{"compound": "BiInTa2O8", "space_group": "P2/c", "method": "DFT-HSE06", "theoretical E_g^dir [eV]": 4.74, "theoretical energy gap including spin-orbit interaction [eV]": 4.12}
{"compound": "ZnIn2GeN4", "space_group": "I-42m", "system": "interstitial Na", "method": "DFT-r2SCAN", "remark": "with one Zn atom pushed out of its site, may include the filling of a band, with the framework broken", "Na–host binding energy for a single guest atom [eV]": -2.38}
{"compound": "In1 La1 Ni1", "space_group": "P-62m, hexagonal", "method": "r²SCAN+rVV10", "modulus of elasticity in shear [GPa]": 27, "E [GPa]": 72}
{"compound": "Hf4 N5", "space_group": "I4/m, tetragonal", "system": "dilute-limit Y incorporation", "method": "DFT-r2SCAN", "solution enthalpy ΔH_sol of yttrium [eV]": -1.79, "dissolution energy of yttrium at saturation [eV]": 1.37, "relaxation volume of the Y solute [Å³]": 6.8}
{"compound": "CuV4O11", "space_group": "Cm", "system": "(010) surface", "method": "r²SCAN+U+rVV10", "surface formation energy [J m-2]": 0.86}
{"compound": "La1 Sc3 Te6", "space_group": "P21/m, monoclinic", "method": "DFT-HSE06", "theoretical VBM–CBM gap [eV]": 0.53}
{"compound": "B4 Ni7 O16 U1", "space_group": "Pnnm, orthorhombic", "method": "r²SCAN+U", "remark": "the magnetic order is undecided", "maximum local magnetic moment [μB]": 1.69, "μ_0M_s [T]": 0.00, "E(lowest non-FM order) − E(FM) [meV per magnetic atom]": -1}
{"compound": "Ca2 Ga2 Ge1 O7", "space_group": "P21, monoclinic", "method": "DFT-r2SCAN", "mass per unit volume [g/cm3]": 4.15, "ΔE vs. competing phases [meV per atom]": 25, "energy of cohesion [eV/atom]": 5.26}
{"compound": "CdMn31N32", "space_group": "I4/mmm", "method": "DFT-r2SCAN", "mass per unit volume [g/cm3]": 6.31, "ΔE vs. competing phases [meV per atom]": 31, "energy of cohesion [eV/atom]": 4.51, "density of states at the Fermi level [per eV per atom]": 0.29}
{"compound": "(110) In2 Pd1 surface", "space_group": "Fm-3m, cubic", "method": "r²SCAN+rVV10", "surface formation energy [J m-2]": 1.11}
{"compound": "Co1 Ge16 Ni47", "space_group": "I4/mmm, tetragonal", "method": "DFT-r2SCAN", "cell volume per atom [Å3/atom]": 11.0}
{"compound": "(101) Lu2 O11 Te4 surface", "space_group": "C2/c, monoclinic", "system": "against: InP", "method": "band alignment (HSE06, as a correction to r²SCAN)", "ΔE_c relative to InP (HSE06) [eV]": 2.52, "hole barrier height Φ_h from InP (HSE06) [eV]": 0.83, "barrier height min(Φ_e, Φ_h) from InP at the HSE06 level [eV]": 0.83}
{"compound": "(001) N2 Sc1 Ti2 surface", "space_group": "Immm, orthorhombic", "method": "DFT-r2SCAN", "surface formation energy [J m-2]": 2.06}
{"compound": "Au3 O6 Pb1", "space_group": "C2/m, monoclinic", "method": "DFT-r2SCAN", "formation enthalpy [eV/atom]": -0.40}
{"compound": "ordered Sb2Se1.5S1.5", "space_group": "Pmc21, orthorhombic", "system": "Ni dopant on a Sb site", "method": "r²SCAN+rVV10, against HSE06's band edges", "donor ionization energy ΔE_D from the conduction band edge [eV]": 1.06, "acceptor charge transition level referenced to the VBM [eV]": 0.43, "deepest defect level measured from the nearest band edge [eV]": 0.53, "defect emission peak energy [eV]": 0.00, "classical capture barrier [eV]": 0.00}
{"compound": "Co4 Si7 Zr4", "space_group": "I4/mmm, tetragonal", "method": "DFT-r2SCAN", "particle elongation (Gibbs–Wulff construction)": 1, "flatness of the Wulff construction": 1.068, "fractional area of the dominant set of symmetry-equivalent faces on the Wulff polyhedron [%]": 20, "weighted surface energy of the Wulff shape [J m-2]": 2.23, "formation energy of a 5 nm nanoparticle [eV/atom]": -0.529, "degree of sphericity of the equilibrium crystal habit": 0.97}